{"formula": "Ir₃Zn₂Ga intermetallic", "sg": "Cmmm, #65", "xc": "DFT (r2SCAN)", "interband ε2 (0.5 eV)": 34, "interband ε2 (0.75 eV)": 15, "interband ε2 (1 eV)": 8.2, "interband ε2 (1.25 eV)": 5.5, "interband ε2 (1.5 eV)": 4.9, "interband ε2 (2 eV)": 9.1}
{"formula": "MnPtAl", "sg": "P63/mmc", "xc": "DFT (r2SCAN)", "mean Bader charge (Mn) [e]": 0.76, "mean Bader charge (Pt) [e]": -2.67, "mean Bader charge (Al) [e]": 1.92}
{"formula": "Rb2HgNpCl6", "sg": "R3", "xc": "r²SCAN+U", "net moment [μB/atom]": 0.30}
{"formula": "Cs5FeO4", "sg": "P21/c", "xc": "r²SCAN+U+rVV10", "energy above hull [meV/atom]": 0.0, "density [g/cm³]": 5.15}